DFT results

Crystal; Space group; Case; Method; Remark; Result; experiment
Ti5C3P2; R-3m; Si substituting for C (site 1 of 2), 1 in every 12 substituted; PBEsol; -; DOS within ~0.4 eV of EF 0.431 states/eV per atom; -
MgCu2SiS4; Pmn21; Ga substituting for Cu, 25% Ga; DD-RSH-CAM; -; "calculated maximum gap around the Fermi energy 2.733 eV; calculated highest occupied to lowest unoccupied eigenvalue gap 2.733 eV"; undoped MgCu2SiS4 (orthorhombic, Pmn21): band gap = 3.2 eV
InAl3P3As; Cm; (010) surface plane, 4.0 Å slab; PBEsol; -; VBM depth below vacuum 5.80 eV; -
MgPt3; Pm-3m; (111) surface plane, 6.8 Å slab; HSE06; -; calculated energy gap 0.00 eV; -
Ge2Bi2Se5; -; Br substituting for Se (next to 3 Bi) in a sheet, x_Br = 20%; r²SCAN; -; "lattice parameter a 4.203 Å; thickness excluding van der Waals radii 13.28 Å; doped-site bond distance d_avg, averaged over the 3 nearest neighbours 3.050 Å; change in the in-plane area per atom 6.361 %"; -
hafnium tritelluride; P21/m; I substituting for Te (site 1 of 3), 1 in every 24 substituted; vdW-DF3-opt2; doubtful: it includes the strain energy of another functional's geometry; substitutional energy -0.40 eV; -
InSiTe3; P-31m; Rh substituting for Si, 1 in every 6 substituted; PBEsol; -; calculated highest occupied to lowest unoccupied eigenvalue gap 0.000 eV; -
Rb2PdCl3I; Amm2; (110) surface, 10.3 Å film; r²SCAN; -; E_vac − E_CBM 3.94 eV; -